{"formula": "hydroxylated m-HfO₂(1̄11) with 2.3 terminal and 2.3 bridging OH groups per nm²", "case": "band of the skeletal bend at C bonded to Mo and O (mixed with the skeletal bend at Mo bonded to five C and O; the 3rd highest in wavenumber of 4 such; one mode per cell) at the reacting site after the step Mo(CO)6 → Mo(CO)5* + CO, cell area 1.3 nm²", "xc": "PBEsol", "remark": "not checked against measurements; the product may have lower forms", "infrared intensity per cell for polarization perpendicular to the surface [km/mol]": 0.7}
{"formula": "undercoordinated Si atom with one dangling bond and one bond each to Ge, O and Si in the vicinity of the interface of SiO₂ with strained Si₀.₅Ge₀.₅(001) lattice-matched to Si", "case": "0.7 Å into the Si0.5Ge0.5 from interface 2, total charge 0, reaction: Si-H + HF → Si-F + H2", "xc": "RPBE", "remark": "one path at one site in one model; the products have a lower arrangement; not checked against measurements", "final-state energy E_FS measured from the neutral passivated site and gas-phase HF at infinite separation [eV]": 0.23}
{"formula": "W interstitial in a-GeS₂", "case": "charge state +3, E_F at midgap, averaged over the lowest-energy site of each cell", "xc": "DD-PBE0 on r2SCAN geometries", "remark": "not checked against measurements; a learned potential made the glass; charge or spin leaves the guest in some cells; the guest binds to a flaw of the glass in some cells", "solution energy relative to a free W atom [eV]": -4.84}
{"formula": "hydroxylated α-Al2O3(0001), with 15.3 bridging OH per nm²", "case": "band of the twist of CH2 bonded to two C (mixed with the wag of CH2 bonded to two C; C-C stretch of CH2 bonded to two C; the higher in wavenumber of 2 such; 2 modes per cell) at the reacting site after the step Ru(chd)(CO)3 → Ru(chd)(CO)2* + CO (chd = 1,3-cyclohexadiene), 1.4 nm² cell", "xc": "r2SCAN+rVV10", "remark": "not checked against measurements; the product may have lower forms", "infrared intensity per cell for polarization perpendicular to the surface [km/mol]": 1.5}
{"formula": "reaction Ru(C6H6)(tmm)* → Ru(cyclo[CCHCHCHCHCH])(tmm)* + H* on Ru(0001) precovered with 10.1 O per nm²", "case": "1.59 nm² cell, tmm: trimethylenemethane", "xc": "RPBE//rev-vdW-DF2", "E_TS(covered) − E_TS(clean), both relative to the gas phase [eV]": 0.73}
{"formula": "Si₂CN₄", "sg": "No. 41", "case": "chromium incorporated on the carbon sublattice (Cr_C), Δμ_i = 0 for all elements, relative to the elemental phases", "xc": "HSE06", "remark": "a hybrid suits this metal reservoir poorly; not checked against measurements", "energy of defect formation with the Fermi level at the gap centre [eV]": 2.60, "q minimizing the formation energy E_f(q) at E_F = E_g/2 above the VBM [e]": 0.00, "energy of formation for net charge +2 with the electron chemical potential at the VBM [eV]": 0.82, "energy of formation for net charge +1 with the electron chemical potential at the VBM [eV]": 0.95, "energy of formation for net charge 0 with the electron chemical potential at the VBM [eV]": 2.60, "energy of formation for net charge -1 with the electron chemical potential at the VBM [eV]": 6.18}
{"formula": "ordered Hf₀.₅Zr₀.₅O₂", "sg": "No. 2", "case": "interstitial potassium atom (Kᵢ), ordered phase of the alloy", "xc": "HSE06", "remark": "this charge state isn't settled", "minimum K–O interatomic distance in charge state -1 [Å]": 2.26, "minimum K–O interatomic distance in charge state -2 [Å]": 2.27}
{"formula": "the reaction SiH4* + Cl* → SiH3* + HCl* on Ir(111) precovered with 7.8 Cl per nm²", "case": "1.03 nm² cell", "xc": "rev-vdW-DF2", "remark": "not checked against measurements; a pose with a barely broken bond is lower; an adsorbed state may be short-lived; only a state on top of the layer, and a chemisorbed one may have been missed; it may split as it lands; a bond is so stretched that an adsorbate may be little more than its pieces; the layer rearranges into a higher form than its reference, and a lower one may exist; the search may have missed a lower arrangement of the layer", "reaction energy with each species adsorbed separately [eV]": -1.37}
{"formula": "shorted thin-film capacitor of wurtzite-structured Ga₀.₆₇Sc₀.₃₃N(0001) with Al-terminated RuAl(001) as top and bottom electrodes", "case": "8 cation layers, cation-ordered alloy with the minority species in zigzag chains, CsCl-structured RuAl strained into lattice match with the film, sharp-interface monodomain model", "xc": "LDA on r2SCAN+rVV10 geometries", "remark": "the same calculation in r2SCAN+rVV10 missed its lab check; includes any change in the interface's bonding", "n-type SBH difference between polarization states (away from minus toward the electrode) [eV]": 0.16}
{"formula": "Ti adatom on a freestanding TiS₃ monolayer", "xc": "r2SCAN+rVV10 + SOC", "remark": "depends on the cell's size; such values missed their lab check", "ε(2+/+) − E_v [eV]": -0.37, "E_c − ε(2+/+) [eV]": 0.89, "charge-state transition energy E(+2/+1) on the absolute vacuum scale [eV]": -5.96}
{"formula": "amorphous In-Ga-Zn-O (In:Ga:Zn = 4:1:1)", "case": "O atom (bonded to 4 In; 3.12 Å from the defect) at an O vacancy with one H 3.5 Å away (charge -1; as H on metal; the missing O was bonded to 2 In and 1 Ga; the metals nearest to the vacant site are In at 1.7 Å, In at 1.8 Å, In at 2.1 Å, In at 3.0 Å and In at 3.6 Å)", "xc": "r2SCAN", "remark": "such values missed their lab check; a learned potential made the glass; it may ionize in a larger cell; metals trap two of the electrons, and in HSE06 such forms are almost never as stable as charge +1", "¹⁷O C_Q [MHz]": -3.02, "asymmetry parameter η of the electric field gradient tensor": 0.51}
{"formula": "Cl⁻ coordination to the [SnCl(H₂O)₃]⁺ cation in water, giving neutral [SnCl₂(H₂O)] with loss of 2 H₂O", "xc": "ωB97M-V/SMD//B3LYP-D4 with 12 explicit outer waters plus a DLPNO-CCSD(T) correction found without them", "remark": "the same calculation in ωB97M-V/SMD missed its lab check; the method's mean absolute error on like measurements is 2.3 log units", "log10 of the stability constant at 25 °C": 3.2}